the Σ39 (752)[-111] symmetric tilt grain boundary in fcc Cu by r²SCAN (remark: this method missed its lab check) → grain boundary energy 0.961 J/m², excess volume per area 0.29 Å
Σ3 [1-10] tilt ATGB in fcc Ir with (552) and (112) terminating planes by RPBE (remark: the same calculation in r2SCAN missed its lab check) → grain boundary energy 0.697 J/m²
Σ27 (552)[1-10] symmetric tilt grain boundary in bcc Mo by PBEsol (remark: the same calculation in r2SCAN missed its lab check) → grain boundary energy 2.162 J/m²
fcc Rh with a Σ19 (532)[-111] symmetric tilt grain boundary by RPBE (remark: the same calculation in r2SCAN missed its lab check) → grain boundary energy 1.255 J/m²
the Σ85 (11 7 0)[001] symmetric tilt grain boundary in bcc W by PBEsol (remark: the same calculation in r2SCAN missed its lab check) → grain boundary energy 2.588 J/m²
the Σ29 (423)[11-2] symmetric tilt grain boundary in fcc Al by RPBE (remark: the same calculation in r2SCAN missed its lab check) → grain boundary energy 0.504 J/m²